Simulation summary

tetragonal (P42/nmc) HfO2 with Pb on 3.12% of the cation sites and compensating vacancies on 1.56% of the O sites, stress-free, one quasi-random Hf31PbO63 cell by r2SCAN (remark: the same calculation in r2SCAN+rVV10 missed its lab check; the tetragonal cell is distorted, and is tetragonal only on average) => energy above the polar orthorhombic phase (Pca2_1) 60.2 meV per formula unit
nonpolar orthorhombic Pbcn Hf₀.₅Zr₀.₅O₂ co-doped with 6.25% Nb on the cation sublattice and 3.12% N on the anion sublattice, 0 GPa, Hf₁₅Zr₁₅Nb₂O₆₂N₂ quasirandom supercell, single configuration by PBEsol (remark: not checked against measurements) => energy above the polar orthorhombic phase (Pca2_1) 75.9 meV per formula unit